First-principles data

## Ca2SnO4 in Pbam
PBEsol+D3(BJ) results
computed width of the largest electronic gap close to E_F: 2.857 eV
computed energy separation between the highest filled and lowest empty states: 2.857 eV
observed: band gap = 5.05 eV

## (100) monoclinic Rh₂AsBi surface in P2₁/c, 7.6 Å film
r2SCAN+SOC results
DOS near E_F (about ±0.2 eV): 0.612 states/eV per atom

## 15R-silicon carbide, Cr-for-Si substitution (Cr_Si) (site 5 of 5), 1 in 35
HLE17 results
total magnetization of the cell: 2.01 μB
highest spin magnetic moment among all atomic sites: 2.483 μB

## WMoS3Se in Pm, sheet, 1 layer
PBE0@PBE results
remark: doubtful
E_vac − E_CBM: 3.44 eV

## MgLa2Y in P4mm
r2SCAN-L results
DOS near E_F (about ±0.4 eV): 1.338 states/eV per atom

## TaNbCoSi2 in Imm2
GGA-PBEsol results
remark: doubtful: it relaxed to a cell whose proportions differ from the given one's by over 8%
DOS near E_F (about ±0.4 eV): 0.592 states/eV per atom
arithmetic mean of the Voigt and Reuss shear moduli: 139.5 GPa
polycrystalline Young's modulus (Hill): 348.1 GPa
ΔE_mix vs. Immm Nb₂CoSi₂ and Immm Ta₂CoSi₂: -1.598 meV/atom
Poisson's ratio (Hill): 0.248
speed of sound (longitudinal, polycrystalline): 6.665 km s⁻¹

## beta-platinum dioxide in Pnnm, Ga-for-Pt substitution (Ga_Pt), 1 in 8
r²SCAN results
total magnetization of the cell: 0.930 μB
highest spin magnetic moment among all atomic sites: 0.070 μB

## (110) tetragonal Mg₄HfAg₅ surface in P4/mmm, 9.0 Å film
GGA-PBEsol results
electron work function: 4.02 eV